* Hf3CO2 (I4/mmm, No. 139): PBEsol (remark: doubtful: two programs disagree under PBEsol) bulk modulus B 185 GPa
* Sr2GeO4 (Ama2, No. 40), -2% (010) biaxial strain: HSE06 calculated direct gap E_g,dir 4.924 eV
* KNaSrSn (F-43m, No. 216): TASK electron band mass 0.34 mₑ
* Ba2CN2BrCl (Cm): SG4 (remark: doubtful) harmonic mean of the directional hole effective masses 6.243 mₑ